Relaxed structures from a DFT study of Zr on Sn's site in Zn2SnO4 (P4122)

They can include metastable forms and reference structures, such as a clean host or a free molecule. Learned potentials proposed many of the starting structures, and made any amorphous part.

A periodic cell (O64Sn15Zn32Zr), relaxed in r2SCAN with forces of up to 0.28 eV/Å left:
112
Lattice="6.133 6.133 -8.6148 6.133 -6.133 -8.6148 -6.133 6.133 -8.6148" pbc="T T T"
Zn 4.755 6.135 -23.699
O 6.067 4.564 -23.634
O 4.553 3.21 -21.626
O 4.564 6.078 -21.598
O 7.711 3.207 -21.458
Zn 6.131 4.763 -21.54
Zn 4.575 7.689 -20.461
O 2.929 4.567 -19.472
Sn 7.569 3.068 -19.388
O 6.196 4.569 -19.447
O 2.93 1.596 -19.329
O 6.194 1.568 -19.328
O 9.062 1.58 -19.301
O 2.929 7.713 -19.301
Zn 4.584 4.561 -18.305
O 7.701 0.066 -17.284
O 1.55 2.943 -17.328
O 7.715 2.937 -17.318
O 1.564 6.187 -17.285
O 1.576 9.043 -17.32
O 4.601 0.008 -17.199
O 10.699 0.066 -17.182
Zr 3.067 1.348 -17.235
Zn 6.135 1.393 -17.231
Sn 9.199 1.442 -17.233
O 4.568 6.187 -17.179
Sn 3.066 7.554 -17.232
O 4.581 2.945 -17.139
Zn 1.546 4.56 -16.162
Zn 1.543 10.659 -16.144
O 9.336 1.579 -15.163
O 3.203 7.715 -15.164
Zn 4.768 0.004 -15.058
O -0.062 1.569 -15.136
O 3.203 1.595 -15.138
O 6.065 1.568 -15.135
Sn -1.438 3.068 -15.076
Sn 4.696 3.082 -15.085
Zn -1.379 6.134 -15.078
Zn 4.755 6.138 -15.077
O -0.062 7.701 -15.13
Sn -1.441 9.198 -15.077
O 3.211 -1.566 -14.999
O 6.075 -1.567 -15.02
O 9.336 -1.575 -14.995
O -0.064 4.569 -15.016
O 3.201 4.566 -14.995
O 6.077 4.575 -15.019
Zn 1.557 1.564 -13.997
Zn 7.69 1.564 -14.004
Zn 1.558 7.69 -14.002
O 4.553 -2.925 -13.011
O 4.564 -0.057 -12.971
O -1.579 3.206 -13.006
O 4.559 3.213 -13.011
O -1.568 6.075 -12.977
O 4.565 6.08 -12.977
Sn 3.065 -1.435 -12.926
Zn 6.134 -1.372 -12.921
Sn 9.197 -1.43 -12.925
O 1.568 -0.058 -12.874
O 7.7 -0.052 -12.874
Sn 3.068 4.703 -12.926
Zn 0.002 4.762 -12.923
Zn 6.13 4.76 -12.927
O 1.569 6.078 -12.867
O 7.705 -2.92 -12.841
O 1.58 3.209 -12.839
O 7.712 3.209 -12.839
Zn -1.556 7.697 -11.855
Zn 4.578 1.567 -11.848
O 2.927 -1.574 -10.858
O -3.213 4.565 -10.852
O 2.929 4.557 -10.856
Sn 7.569 -3.051 -10.767
O 6.186 -1.559 -10.83
Zn 1.379 0.001 -10.772
Zn 7.509 0.003 -10.772
Sn 1.441 3.064 -10.772
Sn 7.567 3.065 -10.772
O 0.065 4.562 -10.831
O 6.188 4.562 -10.829
Zn 1.378 6.134 -10.768
O 6.2 -4.566 -10.716
O 0.062 1.567 -10.719
O 2.931 1.578 -10.687
O 6.193 1.567 -10.716
Zn 4.573 -1.555 -9.696
Zn -1.545 4.524 -9.709
Zn 4.573 4.578 -9.693
O 1.57 0.061 -8.673
O 1.576 2.93 -8.703
O -4.602 6.142 -8.656
Zn 6.13 -4.735 -8.617
O 4.561 0.061 -8.562
Zn 0.001 1.369 -8.618
Sn 3.065 1.44 -8.617
Zn 6.131 1.368 -8.614
O 4.549 -3.197 -8.531
O -1.577 2.91 -8.531
O 4.556 2.929 -8.531
Zn 1.559 -1.553 -7.537
Zn 1.556 4.58 -7.541
O -0.061 1.569 -6.518
O 3.202 1.578 -6.548
Sn -1.435 3.067 -6.464
O 3.205 -1.574 -6.377
Zn 1.555 1.566 -5.387
Sn 3.067 -1.434 -4.31
O 1.567 -0.057 -4.263
Zn -1.558 1.563 -3.23
Zn 1.357 -0.001 -2.175

A periodic cell (O64Sn15Zn32Zr, charge +2), relaxed in r2SCAN with forces of up to 0.25 eV/Å left:
112
Lattice="6.133 6.133 -8.6148 6.133 -6.133 -8.6148 -6.133 6.133 -8.6148" pbc="T T T"
Zn 4.785 6.136 -23.721
O 4.562 3.213 -21.634
O 4.586 6.081 -21.624
Zn 6.143 4.758 -21.544
O 7.708 3.19 -21.439
Zn 4.573 7.677 -20.469
O 2.926 4.542 -19.487
O 6.199 4.57 -19.451
Sn 7.56 3.063 -19.386
O 2.909 1.62 -19.322
O 9.049 1.57 -19.291
O 2.931 7.705 -19.306
O 6.14 1.569 -19.236
Zn 4.597 4.645 -18.356
O 7.647 0.095 -17.255
O 1.464 2.973 -17.345
O 7.736 2.957 -17.308
O 1.566 6.176 -17.302
O 1.581 9.022 -17.325
O 10.747 0.095 -17.208
Sn 9.197 1.427 -17.23
Zn 6.25 1.566 -17.155
Zr 3.063 1.741 -17.229
O 4.564 6.175 -17.16
Sn 3.065 7.542 -17.23
O 4.664 2.972 -17.116
Zn 1.533 4.647 -16.105
Zn 1.604 10.485 -16.017
O 6.024 1.527 -15.152
O -0.01 1.568 -15.227
O 9.348 1.57 -15.172
O 3.2 7.705 -15.155
O 6.01 -1.506 -15.084
O 3.22 1.621 -15.14
Sn -1.429 3.063 -15.077
Zn 4.756 6.143 -15.063
Zn -1.376 6.15 -15.078
O -0.049 7.711 -15.134
Sn -1.436 9.204 -15.089
O 9.35 -1.559 -15.022
Zn 4.653 0.018 -14.992
Sn 4.731 3.096 -14.983
O 3.205 4.542 -14.978
O -0.07 4.571 -15.01
O 6.09 4.582 -14.997
O -0.042 10.703 -15.044
O 3.222 -1.603 -14.917
Zn 1.542 1.555 -13.962
Zn 7.703 1.554 -14.006
Zn 1.558 7.678 -13.991
O 4.589 -2.935 -12.982
Sn 9.217 -1.417 -12.957
Zn 6.134 -1.34 -12.966
O -1.579 3.189 -13.023
O -1.581 6.06 -12.98
O 4.558 6.077 -12.962
O 7.703 -2.9 -12.897
Sn 3.08 -1.46 -12.864
O 1.579 -0.072 -12.867
O 4.552 -0.053 -12.944
O 7.706 -0.056 -12.885
O 4.561 3.231 -12.948
O 7.673 3.197 -12.864
Sn 3.048 4.714 -12.895
Zn -0.013 4.756 -12.917
Zn 6.127 4.792 -12.881
O 1.568 3.214 -12.827
O 1.545 6.08 -12.839
Zn -1.547 7.686 -11.885
Zn 4.557 1.562 -11.815
Zn 4.561 7.687 -11.842
Sn 7.529 -3.037 -10.862
O 6.172 -1.55 -10.852
O -3.225 4.53 -10.93
O 2.916 -1.581 -10.822
Zn 1.373 0.016 -10.768
Zn 7.506 0.01 -10.784
Sn 1.431 3.07 -10.758
Sn 7.557 3.055 -10.786
O 0.039 4.57 -10.804
O 2.912 4.574 -10.828
O 6.253 4.627 -10.763
O 6.238 -4.608 -10.696
O 0.046 1.577 -10.711
O 2.915 1.581 -10.681
O 6.186 1.568 -10.719
Zn 1.344 6.137 -10.743
Zn -1.606 4.352 -9.829
Zn 4.568 -1.517 -9.691
Zn 4.583 4.573 -9.697
Zn 6.01 -4.567 -8.694
O 1.563 0.077 -8.672
O 1.57 2.936 -8.694
O 4.568 0.077 -8.56
Zn -0.003 1.375 -8.61
Zn 6.133 1.376 -8.62
Sn 3.067 1.451 -8.614
O -3.824 5.871 -8.596
O -2.307 5.873 -8.635
O 4.525 -3.176 -8.54
O -1.583 2.889 -8.521
O 4.562 2.937 -8.539
Zn 1.562 -1.518 -7.541
Zn 1.546 4.573 -7.537
O -0.055 1.568 -6.512
O 3.215 1.581 -6.548
O 3.214 -1.583 -6.41
Sn -1.427 3.055 -6.445
Zn 1.573 1.562 -5.415
Sn 3.051 -1.461 -4.368
O 1.577 -0.054 -4.289
Zn 1.477 0.018 -2.242

A periodic cell (O64Sn15Zn32Zr, charge +2), relaxed in r2SCAN with forces of up to 0.23 eV/Å left:
112
Lattice="6.133 6.133 -8.6148 6.133 -6.133 -8.6148 -6.133 6.133 -8.6148" pbc="T T T"
Zn 4.763 6.128 -23.693
O 6.049 4.552 -23.613
O 4.531 3.214 -21.62
O 4.567 6.09 -21.62
Zn 6.121 4.747 -21.532
O 7.699 3.203 -21.431
O 2.931 4.629 -19.553
Sn 7.567 3.061 -19.367
O 6.191 4.566 -19.432
O 2.932 1.54 -19.289
O 9.063 1.569 -19.292
O 2.935 7.733 -19.31
O 6.149 1.585 -19.249
Zn 4.553 4.801 -18.452
O 7.681 2.894 -17.301
O 1.576 6.237 -17.293
O 1.568 9.07 -17.329
O 10.661 0.011 -17.174
Zr 3.065 1.074 -17.232
Zn 6.219 1.253 -17.215
Sn 9.199 1.423 -17.231
O 2.304 3.221 -17.23
O 3.824 3.222 -17.232
O 4.554 6.236 -17.169
Sn 3.065 7.618 -17.23
Zn 7.674 4.562 -16.16
Zn 1.519 10.588 -16.078
Zn 1.576 4.802 -16.01
O 3.201 1.54 -15.175
O -0.018 1.586 -15.214
O 5.989 1.618 -15.239
O 9.335 1.569 -15.169
O 3.196 7.732 -15.151
Sn -1.436 3.061 -15.095
O 5.995 4.524 -15.103
Zn -1.392 6.132 -15.082
Zn 4.748 6.159 -15.056
O -0.056 7.689 -15.125
Sn -1.448 9.173 -15.073
O 3.211 -1.552 -14.985
O 6.082 -1.568 -15.005
Zn 4.803 -0.011 -14.976
Sn 4.58 3.08 -15.031
O -0.062 4.567 -15.029
O 3.199 4.629 -14.91
Zn 1.535 1.56 -13.971
Zn 7.666 1.578 -14.038
Zn 1.552 7.7 -13.987
O 4.568 -2.925 -12.983
Sn 9.179 -1.395 -12.998
O -1.57 3.203 -13.03
O 4.544 3.201 -12.99
Zn 6.133 4.719 -12.965
O -1.565 6.066 -12.979
O 7.719 -2.932 -12.857
Sn 3.06 -1.446 -12.902
Zn 6.13 -1.414 -12.881
O 1.563 -0.067 -12.868
O 4.575 -0.076 -12.936
O 7.658 -0.044 -12.919
O 7.695 3.208 -12.864
Zn 0.01 4.747 -12.929
Sn 3.085 4.738 -12.85
O 4.605 6.089 -12.929
O 1.6 3.213 -12.841
O 1.563 6.09 -12.842
Zn -1.555 1.567 -11.86
Zn -1.536 7.692 -11.877
Zn 4.572 1.554 -11.821
O -3.212 4.58 -10.862
Sn 7.684 -3.056 -10.816
O 2.93 -1.59 -10.835
Zn 1.388 -0.001 -10.765
Zn 7.515 0.025 -10.792
Sn 1.444 3.038 -10.773
Sn 7.564 3.071 -10.783
O 2.924 4.542 -10.819
O 0.082 4.552 -10.848
O 6.18 4.563 -10.842
Zn 1.368 6.127 -10.769
O 6.268 -1.611 -10.744
O 0.053 1.555 -10.722
O 2.929 1.555 -10.685
O 6.199 1.565 -10.723
O 6.275 -4.516 -10.609
Zn -1.52 4.454 -9.767
Zn 4.588 -1.57 -9.688
Zn 4.575 4.524 -9.686
O 1.559 0.042 -8.667
O 1.57 2.898 -8.704
O 1.604 6.143 -8.673
Zn 6.045 -4.879 -8.632
O 4.571 0.042 -8.566
Zn 0.011 1.381 -8.608
Sn 3.065 1.412 -8.615
Zn 6.119 1.382 -8.623
O -4.672 6.089 -8.642
O -1.463 6.09 -8.593
O 4.584 -3.238 -8.546
O -1.57 2.936 -8.518
O 4.561 2.898 -8.528
Zn 1.555 4.523 -7.547
O -0.068 1.566 -6.509
O 3.202 1.555 -6.546
O 3.2 -1.591 -6.397
Sn -1.433 3.071 -6.448
O 3.206 4.542 -6.414
Zn 1.559 1.554 -5.41
Sn 3.07 -1.445 -4.33
O 1.554 -0.077 -4.295
Zn -1.534 1.577 -3.194
Zn 1.328 -0.015 -2.252

A periodic cell (O160Sn39Zn80Zr), relaxed in r2SCAN:
280
Lattice="6.133 12.266 -8.6148 6.133 12.266 8.6148 12.266 -6.133 -8.6148" pbc="T T T"
Zn 17.022 6.133 -15.076
O 18.342 7.7 -15.128
O 16.815 3.204 -13.002
O 16.83 6.073 -12.975
O 16.82 9.34 -13.005
Sn 15.329 4.701 -12.921
O 13.831 6.074 -12.868
Zn 18.398 10.892 -12.92
O 13.849 9.334 -12.841
O 19.973 9.341 -12.833
Zn 16.845 7.692 -11.85
O 15.191 4.557 -10.851
O 15.193 10.687 -10.852
Zn 13.644 0.001 -10.767
Sn 13.698 3.066 -10.769
O 12.325 4.566 -10.822
Zn 13.643 6.131 -10.768
Sn 13.706 9.191 -10.772
Sn 19.831 9.2 -10.765
O 12.334 10.691 -10.833
O 18.457 10.701 -10.819
Zn 19.775 12.267 -10.767
O 12.324 1.567 -10.715
O 15.194 1.58 -10.685
O 12.325 7.698 -10.713
O 15.198 7.707 -10.686
O 18.458 7.699 -10.713
O 18.457 13.833 -10.713
O 21.329 13.845 -10.685
Zn 10.705 4.573 -9.696
Zn 16.837 4.578 -9.694
Zn 10.729 10.655 -9.708
Zn 16.838 10.711 -9.694
O 13.832 0.064 -8.668
O 13.844 2.927 -8.699
O 13.835 6.192 -8.668
O 7.712 9.045 -8.699
O 13.844 9.059 -8.701
O 13.827 12.331 -8.667
O 19.965 12.327 -8.667
O 19.978 15.192 -8.699
Zn 12.268 -4.736 -8.611
O 10.7 0.06 -8.56
Zn 12.267 1.377 -8.614
Sn 15.334 1.433 -8.615
O 10.702 6.185 -8.559
O 16.834 6.193 -8.56
Zn 12.27 7.504 -8.613
Zn 18.4 7.51 -8.613
Sn 9.201 7.554 -8.614
Sn 15.334 7.566 -8.615
O 7.673 12.274 -8.647
O 10.723 12.271 -8.58
O 16.832 12.326 -8.56
Zn 18.399 13.643 -8.614
Zn 12.26 13.657 -8.615
Sn 15.334 13.7 -8.616
Sn 21.467 13.7 -8.616
O 10.687 2.928 -8.531
O 10.69 9.045 -8.527
O 16.82 9.062 -8.531
O 16.821 15.196 -8.532
Zn 13.816 -1.568 -7.552
Zn 7.688 4.567 -7.542
Zn 13.823 4.572 -7.541
Zn 7.666 10.658 -7.52
Zn 13.819 10.709 -7.544
Zn 19.955 10.707 -7.54
Zn 19.954 16.839 -7.542
O 9.342 -4.556 -6.545
Sn 10.834 -3.064 -6.46
Zn 10.889 0 -6.46
O 9.34 1.578 -6.545
O 12.207 1.567 -6.513
O 15.473 1.581 -6.544
Sn 10.833 3.067 -6.461
Zn 10.889 6.13 -6.458
Zn 17.023 6.134 -6.459
O 6.073 7.7 -6.513
O 9.338 7.71 -6.544
O 12.206 7.698 -6.512
O 15.473 7.71 -6.544
O 18.34 7.701 -6.512
Sn 4.693 9.195 -6.457
Sn 10.831 9.198 -6.458
Sn 16.966 9.201 -6.461
Zn 17.02 12.266 -6.461
O 12.197 13.828 -6.517
O 15.47 13.844 -6.545
O 18.338 13.832 -6.514
O 21.602 13.841 -6.544
O 9.331 13.855 -6.527
Sn 10.827 15.341 -6.469
Sn 16.965 15.333 -6.463
Zn 17.021 18.398 -6.461
O 9.335 -1.578 -6.378
O 12.206 -1.565 -6.402
O 9.336 4.554 -6.379
O 12.208 4.566 -6.406
O 15.47 4.557 -6.378
O 6.064 10.693 -6.392
O 9.337 10.691 -6.382
O 12.208 10.696 -6.402
O 15.467 10.686 -6.379
O 18.339 10.7 -6.407
Zn 10.898 12.266 -6.441
O 12.21 16.836 -6.4
O 15.469 16.821 -6.378
O 18.34 16.832 -6.407
O 21.601 16.82 -6.377
Zn 7.694 1.554 -5.389
Zn 13.827 1.555 -5.388
Zn 7.692 7.686 -5.385
Zn 13.828 7.687 -5.387
Zn 7.692 13.827 -5.372
Zn 13.824 13.819 -5.39
Zn 19.957 13.821 -5.386
Zn 19.961 19.953 -5.39
O 10.699 -0.059 -4.359
O 4.558 3.209 -4.395
O 10.688 3.207 -4.392
O 16.821 3.207 -4.393
O 4.567 6.074 -4.363
O 10.698 6.071 -4.36
O 16.835 6.072 -4.358
O 10.684 9.337 -4.39
O 16.819 9.338 -4.391
O 10.7 12.202 -4.354
O 16.83 12.206 -4.362
O 10.688 15.478 -4.393
O 16.82 15.472 -4.393
O 10.698 18.341 -4.359
O 16.831 18.337 -4.36
Zn 6.137 -1.379 -4.311
Sn 9.199 -1.432 -4.308
O 7.699 -0.06 -4.252
O 13.83 -0.056 -4.25
Sn 9.197 4.698 -4.308
Sn 15.332 4.7 -4.307
Zn 6.132 4.756 -4.307
Zn 12.266 4.756 -4.306
O 7.699 6.072 -4.253
O 13.833 6.073 -4.253
Sn 9.197 10.83 -4.309
Sn 15.329 10.832 -4.309
Zn 6.128 10.888 -4.3
Zn 12.266 10.883 -4.302
Zn 18.399 10.891 -4.307
O 7.696 12.204 -4.251
O 13.829 12.205 -4.255
O 19.966 12.208 -4.253
Sn 9.196 16.968 -4.308
Zn 12.263 17.023 -4.306
Sn 15.329 16.964 -4.308
Zn 18.398 17.022 -4.307
O 13.832 18.339 -4.251
O 7.711 3.201 -4.225
O 13.845 3.204 -4.223
O 7.71 9.336 -4.224
O 13.843 9.335 -4.223
O 19.974 9.342 -4.221
O 13.844 15.466 -4.225
O 19.976 15.47 -4.224
Zn 4.576 1.564 -3.245
Zn 10.709 1.561 -3.234
Zn 4.575 7.689 -3.23
Zn 10.709 7.689 -3.232
Zn 16.846 7.692 -3.232
Zn 10.708 13.831 -3.237
Zn 16.842 13.825 -3.235
Zn 10.71 19.959 -3.234
Zn 16.844 19.954 -3.235
Zn 7.508 -0.001 -2.151
Sn 7.564 3.065 -2.156
Sn 13.698 3.066 -2.154
O 2.932 4.56 -2.234
O 6.193 4.566 -2.209
O 9.059 4.554 -2.238
O 12.325 4.567 -2.207
O 15.193 4.555 -2.236
Zn 7.509 6.132 -2.152
Zn 13.644 6.133 -2.153
Sn 7.566 9.197 -2.154
Sn 13.7 9.197 -2.153
O 6.192 10.698 -2.205
O 9.058 10.688 -2.238
O 12.325 10.697 -2.205
O 15.191 10.688 -2.238
O 18.454 10.703 -2.213
Zn 7.509 12.266 -2.151
Zn 13.642 12.265 -2.153
Sn 13.698 15.329 -2.155
O 9.057 16.822 -2.236
O 12.325 16.83 -2.207
O 15.191 16.819 -2.238
Zn 13.641 18.396 -2.154
Sn 13.702 21.462 -2.155
O 2.937 1.592 -2.085
O 6.189 1.564 -2.099
O 9.061 1.577 -2.071
O 6.192 7.699 -2.099
O 9.062 7.71 -2.071
O 12.325 7.698 -2.099
O 15.197 7.712 -2.071
O 18.468 7.694 -2.096
Sn 19.837 9.207 -2.144
O 9.061 13.844 -2.072
O 12.323 13.831 -2.101
O 15.195 13.842 -2.072
O 12.326 19.964 -2.098
O 15.197 19.975 -2.069
Zn 4.584 4.566 -1.06
Zn 10.705 4.578 -1.081
Zn 16.84 4.581 -1.077
Zn 10.704 10.711 -1.08
Zn 16.839 10.713 -1.082
Zn 10.704 16.844 -1.082
O 1.562 2.935 -0.088
O 7.714 2.928 -0.085
O 7.7 6.194 -0.052
O 13.833 6.193 -0.053
O 7.713 9.059 -0.085
O 13.843 9.059 -0.084
O 7.7 12.326 -0.052
O 13.832 12.325 -0.053
O 7.711 15.192 -0.082
O 13.843 15.189 -0.085
O 13.831 18.452 -0.054
Zr 3.067 1.339 0
Zn 6.133 7.511 0.002
Zn 12.266 7.509 0.001
Sn 9.201 7.566 -0.001
Sn 15.333 7.566 0
Zn 12.266 13.642 0
Sn 9.2 13.7 0
Sn 15.333 13.698 -0.001
Zn 12.265 19.773 0.002
O 4.569 2.935 0.09
O 4.569 6.197 0.057
O 10.7 6.193 0.054
O 16.837 6.198 0.054
O 4.555 9.064 0.083
O 10.688 9.062 0.084
O 16.815 9.066 0.084
O 10.699 12.325 0.053
O 10.687 15.195 0.082
O 10.7 18.459 0.054
O 10.688 21.33 0.087
Zn 7.686 4.574 1.074
Zn 7.69 10.705 1.073
Zn 13.822 10.706 1.073
O 6.075 7.702 2.102
O 9.341 7.71 2.07
O 12.207 7.699 2.101
O 9.339 13.843 2.071
O 12.205 13.832 2.1
O 3.2 4.559 2.238
Zn 4.756 6.136 2.156
Sn 4.7 9.201 2.152
Sn 10.833 9.199 2.154
O 6.075 10.7 2.207
O 9.336 10.686 2.239
O 12.207 10.699 2.207
Zn 10.888 12.265 2.153
Sn 10.832 15.334 2.151
O 9.336 16.821 2.237
O 12.207 16.832 2.206
Zn 10.888 18.397 2.154
Zn 7.695 7.685 3.226
Zn 7.694 13.827 3.233
O 10.688 9.338 4.225
Sn 9.2 10.83 4.31
Zn 6.133 10.883 4.304
O 10.701 12.202 4.253
Sn 9.199 16.967 4.31
O 7.714 9.334 4.392
O 7.698 12.203 4.359
O 6.191 10.693 6.404
O 9.06 10.691 6.384
Zn 7.497 12.262 6.448

A periodic cell (O64Sn15Zn32Zr, charge +2), relaxed in HSE06 with forces of up to 0.28 eV/Å left:
112
Lattice="6.133 6.133 -8.6148 6.133 -6.133 -8.6148 -6.133 6.133 -8.6148" pbc="T T T"
Zn 4.78 6.138 -23.719
O 4.551 3.212 -21.645
O 4.575 6.062 -21.617
Zn 6.143 4.749 -21.545
O 7.716 3.188 -21.426
Zn 4.579 7.673 -20.474
O 2.933 4.537 -19.492
Sn 7.567 3.061 -19.382
O 6.215 4.564 -19.448
O 2.908 1.625 -19.31
O 9.052 1.579 -19.28
O 2.934 7.714 -19.296
O 6.154 1.578 -19.244
Zn 4.606 4.653 -18.357
O 1.482 2.967 -17.354
O 7.655 0.113 -17.252
O 7.744 2.964 -17.315
O 1.57 6.191 -17.295
O 1.59 9.023 -17.337
O 10.74 0.113 -17.21
Sn 9.197 1.437 -17.231
Zn 6.261 1.589 -17.153
Zr 3.065 1.731 -17.231
O 4.56 6.191 -17.166
Sn 3.065 7.547 -17.231
O 4.647 2.967 -17.108
Zn 1.525 4.653 -16.104
Zn 1.601 10.478 -16.015
O 6.009 1.538 -15.152
O -0.026 1.579 -15.218
O 3.22 1.625 -15.151
O 9.345 1.579 -15.182
O 3.196 7.713 -15.165
O 5.996 -1.515 -15.08
Sn -1.437 3.062 -15.078
Zn 4.748 6.14 -15.064
Zn -1.385 6.15 -15.079
O -0.063 7.718 -15.13
Sn -1.443 9.202 -15.09
O 9.347 -1.567 -15.005
Zn 4.647 0.02 -14.975
Sn 4.718 3.098 -14.983
O 3.199 4.536 -14.968
O -0.085 4.565 -15.014
O 6.075 4.573 -15.003
O -0.057 10.694 -15.048
O 3.216 -1.614 -14.906
Zn 7.698 1.548 -14.004
Zn 1.542 1.554 -13.962
Zn 1.552 7.674 -13.988
O 4.577 -2.94 -12.99
Zn 6.134 -1.355 -12.959
O -1.586 3.187 -13.034
O 4.555 3.225 -12.959
O -1.587 6.048 -12.975
O 4.553 6.062 -12.958
O 7.707 -2.909 -12.89
Sn 3.079 -1.466 -12.868
Sn 9.207 -1.43 -12.947
O 1.585 -0.085 -12.872
O 4.547 -0.068 -12.937
O 7.709 -0.07 -12.889
O 7.686 3.194 -12.856
Zn -0.012 4.748 -12.917
Sn 3.053 4.703 -12.897
Zn 6.129 4.778 -12.888
O 1.578 3.212 -12.816
O 1.554 6.064 -12.845
Zn -1.546 7.687 -11.885
Zn 4.564 1.558 -11.811
Zn 4.565 7.68 -11.844
Sn 7.546 -3.032 -10.866
O -3.219 4.519 -10.941
O 2.918 -1.591 -10.836
O 6.187 -1.56 -10.844
Zn 1.382 0.017 -10.768
Zn 7.515 0.007 -10.784
Sn 1.441 3.069 -10.756
Sn 7.568 3.057 -10.79
O 0.054 4.56 -10.799
O 2.916 4.566 -10.841
O 6.267 4.619 -10.767
O 6.255 -4.594 -10.696
O 0.061 1.585 -10.717
O 2.919 1.589 -10.672
O 6.205 1.574 -10.722
Zn 1.35 6.138 -10.743
Zn -1.604 4.345 -9.831
Zn 4.569 -1.508 -9.694
Zn 4.592 4.583 -9.697
Zn 6.001 -4.544 -8.695
O 1.57 0.093 -8.667
O 1.578 2.944 -8.701
O 4.559 0.094 -8.565
Zn -0.001 1.389 -8.611
Zn 6.131 1.389 -8.621
Sn 3.064 1.461 -8.618
O -3.806 5.875 -8.598
O -2.327 5.876 -8.633
O 4.519 -3.169 -8.532
O -1.592 2.89 -8.509
O 4.552 2.943 -8.53
Zn 1.56 -1.508 -7.538
Zn 1.537 4.583 -7.535
O 3.211 1.589 -6.562
O -0.074 1.574 -6.51
O 3.212 -1.59 -6.397
Sn -1.438 3.057 -6.442
Zn 1.566 1.558 -5.422
Sn 3.052 -1.466 -4.365
O 1.583 -0.068 -4.296
Zn 1.483 0.02 -2.259

A periodic cell (O64Sn15Zn32Zr), relaxed in HSE06:
112
Lattice="6.133 6.133 -8.6148 6.133 -6.133 -8.6148 -6.133 6.133 -8.6148" pbc="T T T"
Zn 4.747 6.135 -23.696
O 4.543 3.206 -21.634
O 4.557 6.063 -21.592
Zn 6.129 4.751 -21.535
O 7.718 3.202 -21.449
O 2.932 4.556 -19.479
Sn 7.575 3.068 -19.388
O 6.208 4.561 -19.438
O 2.935 1.601 -19.309
O 6.205 1.576 -19.337
O 9.065 1.589 -19.292
O 2.933 7.722 -19.292
Zn 4.586 4.57 -18.298
O 1.549 0.031 -17.264
O 7.705 0.081 -17.282
O 1.564 2.942 -17.332
O 7.721 2.937 -17.327
O 1.57 6.206 -17.285
O 1.583 9.055 -17.325
O 4.583 0.031 -17.203
O 10.694 0.081 -17.183
Zr 3.067 1.358 -17.233
Zn 6.134 1.404 -17.234
Sn 9.2 1.447 -17.232
O 4.562 6.206 -17.18
Sn 3.066 7.566 -17.232
O 4.568 2.943 -17.133
Zn 1.546 4.569 -16.167
Zn 1.533 10.672 -16.14
O 3.198 1.599 -15.156
O 9.333 1.588 -15.172
O 3.2 7.722 -15.173
Zn 4.763 0.002 -15.06
O -0.072 1.576 -15.128
O 6.051 1.573 -15.132
Sn -1.444 3.068 -15.076
Sn 4.688 3.078 -15.085
Zn -1.387 6.133 -15.079
Zn 4.748 6.136 -15.076
O -0.078 7.708 -15.127
Sn -1.45 9.198 -15.077
O 3.204 -1.577 -14.989
O 9.332 -1.583 -14.985
O -0.076 4.561 -15.027
O 3.2 4.555 -14.985
O 6.063 4.565 -15.023
O -0.084 10.689 -15.019
Zn 1.556 1.558 -13.992
Zn 7.685 1.557 -14.004
Zn 1.552 7.685 -14.002
O 4.544 -2.932 -13.019
O 4.56 -0.074 -12.972
O -1.587 3.202 -13.016
O 4.551 3.208 -13.02
O -1.574 6.059 -12.975
O 4.561 6.064 -12.973
Sn 3.065 -1.442 -12.925
Zn 6.134 -1.387 -12.922
Sn 9.196 -1.437 -12.924
O 1.572 -0.074 -12.875
O 7.704 -0.068 -12.878
Sn 3.068 4.696 -12.926
Zn 6.131 4.744 -12.928
Zn 0.003 4.75 -12.929
O 1.574 6.063 -12.872
O 7.713 -2.924 -12.831
O 1.588 3.206 -12.831
O 7.72 3.201 -12.831
Zn 4.581 1.559 -11.853
Zn -1.557 7.692 -11.859
Zn -1.553 1.552 -11.848
O 2.93 -1.583 -10.866
O -3.206 4.556 -10.861
O 2.933 4.551 -10.865
Sn 7.577 -3.054 -10.766
O 6.201 -1.567 -10.828
Zn 1.386 0 -10.77
Zn 7.517 0.003 -10.774
Sn 1.449 3.064 -10.772
Sn 7.576 3.067 -10.771
O 0.083 4.556 -10.832
O 6.205 4.557 -10.825
Zn 1.385 6.135 -10.769
O 6.213 -4.56 -10.719
O 0.076 1.575 -10.723
O 2.935 1.586 -10.678
O 6.207 1.575 -10.724
Zn 4.579 -1.55 -9.695
Zn -1.534 4.538 -9.711
Zn 4.58 4.585 -9.691
O 1.574 0.076 -8.668
O 1.586 2.935 -8.711
Zn 6.132 -4.727 -8.615
O 4.557 0.076 -8.567
Zn 0.001 1.383 -8.617
Sn 3.066 1.446 -8.617
Zn 6.131 1.383 -8.617
O 4.545 -3.196 -8.523
O -1.584 2.922 -8.525
O 4.547 2.935 -8.523
Zn 1.553 -1.551 -7.54
Zn 1.551 4.585 -7.543
O 3.198 1.585 -6.557
O -0.075 1.576 -6.512
Sn -1.444 3.067 -6.464
O 3.201 -1.584 -6.369
O -0.074 4.558 -6.411
Zn 1.551 1.559 -5.382
Sn 3.066 -1.441 -4.309
O 1.571 -0.074 -4.262
Zn -1.554 1.557 -3.232
Zn 1.365 0.001 -2.174
